compound, space group, system, method, remark, formation energy of a close antisite pair [eV]
BaCu3O4, "Cmmm, No. 65", "one barium and one copper atom with their lattice sites swapped, charge: 0", DFT (r2SCAN), "ends as another defect, in which an exchanged atom lies far from the site that it was given", 2.34
Nb5Ru4Si4, I4/m, "Nb and Ru on each other's sites, charge: 0", DFT (r2SCAN), -, 0.74
FeTa3S6, "P6322, No. 182", "one iron and one tantalum atom with their lattice sites swapped, charge: 0", DFT (r2SCAN), -, 1.89
La3Pd4Zn4, "Immm, No. 71", "one palladium and one zinc atom with their lattice sites swapped, charge: 0", DFT (r2SCAN), -, 0.65
Au3F8, "P21/c, No. 14", "one gold and one fluorine atom with their lattice sites swapped, charge: 0", r2SCAN+rVV10, -, 2.68
LiBaF3, "Pm-3m, No. 221", "one barium and one lithium atom with their lattice sites swapped, charge: 0", DFT (r2SCAN), "ends as another defect, in which an exchanged atom lies far from the site that it was given", 6.40
BiNi2BP2O10, "P21/m, No. 11", "one bismuth and one nickel atom with their lattice sites swapped, charge: 0", r2SCAN+U, -, 2.07
WO(P2O7), "C2/m, No. 12", "one oxygen and one phosphorus atom with their lattice sites swapped, charge: 0", r2SCAN+rVV10, "ends as another defect, in which an exchanged atom lies far from the site that it was given", 9.04